Computed values

[r²SCAN] Au3InSbBi [#11]: electronic density of states near the Fermi level (within about 0.4 eV) = 0.367 states/eV per atom
[HSE06+D3(BJ)] TlSeS [#14], at 1.5 gigapascals: calculated lowest direct band-gap energy E_dir = 1.520 eV
[revTPSS] Y2BiC2 [I4/mmm], on the lattice of Y2BiO2: electronic density of states near the Fermi level (within about 0.2 eV) = 0.738 states/eV per atom
[OFR2] TaW3Se6Te2 [P-6m2] (remark: doubtful: it includes the strain energy of another functional's geometry): E_form = -0.49 eV/atom
[r²SCAN] HfMnIr2 [Fm-3m]: electronic density of states near the Fermi level (within about 0.2 eV) = 0.235 states/eV per atom, mean Fermi speed = 4.513 10⁵ m/s, near-E_F spin polarization = 76.31 %, isotropic shear modulus μ (Hill approximation) = 68.76 GPa, Young's modulus (Voigt–Reuss–Hill average) = 186.6 GPa, c11 = 253.7 GPa
[HSE06] BaSiO3 (barium metasilicate) [#19], (100) plane strained biaxially by -3.6%: calculated lowest direct band-gap energy E_dir = 6.599 eV
[r²SCAN] BaCu2O2 [I41/amd]: calculated lowest direct band-gap energy E_dir = 1.654 eV
[HSE06] LuZnPO [#166], uniaxial [0001] strain of +2.4%, laterally clamped: calculated lowest direct band-gap energy E_dir = 1.654 eV, strain energy E_s = 5.430 meV atom⁻¹, uniaxial tensile stress (negative in compression) = 4.434 GPa
[PET-OMat-S (machine-learned potential)] intermetallic Nb6Mo5Co [#71] (remark: without LO-TO splitting): highest phonon wavenumber at q = 0 (without LO–TO splitting) = 246 1/cm
[PBEsol] Mn3AsCl2Br [Pm], -1.5% biaxial strain in the (010) plane: magnetic moment per atom = 2.06 Bohr magnetons per atom
[r²SCAN] HfNiGa [P-62m], -3% biaxial strain in the (0001) plane: unit-cell edge length a = 6.611 Å, lattice parameter c = 3.560 Å, volumetric mass density = 11.35 g/cm3, nearest-neighbor distance averaged over all atoms = 2.537 Å, minimum first-shell distance around Ni = 2.447 Å, longest Ni–neighbour distance in the first coordination sphere = 2.713 Å
[r²SCAN] intermetallic Zr2Co2Ag [#127]: c33 = 214.3 GPa, c44 = 62.10 GPa, Hill-averaged Poisson ratio = 0.324, speed of sound (longitudinal, polycrystalline) = 5.166 km/s, v_t (polycrystal) = 2.635 km/s, θ_D from the mean sound velocity = 347.6 K